At the r2SCAN level, Cu2O, doped with 10^18.5 cm⁻³ Li, grown at 1100 °C with anion share 1 shows an acceptor ionization energy of 0.145 eV.

According to r2SCAN, hexagonal MgS [P63/mmc] has a net magnetization of 0.0 μB per atom.